## Hg2In3Li3S2Se6 (#1)
DFT-HSE06 results
B_0: 39 GPa

## Hf2CuAuZn8 (Immm)
PET-OMAD-S (machine-learned potential) results
B_0: 115 GPa

## Hg2Se3Zn (#8)
PET-OMat-S+D3(BJ) (machine-learned potential) results
B_0: 52 GPa

## MgCdZnS3 (Imm2)
DFT-PBEsol results
B_0: 66 GPa

## CGaMo2 (#160)
SevenNet-l3i5 (machine-learned potential) results
B_0: 170 GPa

## KYTe4 (P4/nbm)
DFT-HSE06 results
B_0: 28 GPa

## HfS6Se2Zr3 (#10)
MACE-MPA-0+D3(BJ) (machine-learned potential) results
B_0: 37 GPa

## Ga3RhSn2Y3 (#189)
DFT-PBEsol results
B_0: 81 GPa

## Co4Ge4Nb2Zr (#71)
SevenNet-0 (machine-learned potential) results
B_0: 166 GPa

## Co3GaIn3 (#166)
SevenNet-l3i5 (machine-learned potential) results
B_0: 119 GPa

## Br4Co3RhTe4 (#160)
r²SCAN+rVV10 results
B_0: 34 GPa

## LuO8ScV2 (#82)
PET-OMat-S (machine-learned potential) results
B_0: 151 GPa

## Al3NiY3Zn2 (#189)
DFT-PBEsol results
B_0: 84 GPa

## AuMgNNi2 (#123)
MACE-MPA-0 (machine-learned potential) results
B_0: 127 GPa

## AlHf4P (#124)
PET-OMAD-S (machine-learned potential) results
B_0: 117 GPa

## C2HfTi (#160)
MACE-MPA-0 (machine-learned potential) results
B_0: 250 GPa

## AlPt2 (#62)
PET-OMat-S (machine-learned potential) results
B_0: 200 GPa

## Hg3Te5Zn2 (#119)
MACE-MPA-0 (machine-learned potential) results
B_0: 38 GPa

## InO2Ti (#12)
MACE-MPA-0 (machine-learned potential) results
B_0: 105 GPa

## MgRh5Ta4 (#123)
DFT-PBEsol results
B_0: 208 GPa

## GaHf3N2 (#194)
HSE12 results
B_0: 201 GPa

## Co3Ir4Ru2 (#44)
PET-OMat-S (machine-learned potential) results
B_0: 226 GPa

## LiMn3Pt4Sn4 (#215)
DFT-PBEsol results
B_0: 112 GPa

## AlGa2InP3Sb (#6)
PET-OMAD-S (machine-learned potential) results
B_0: 66 GPa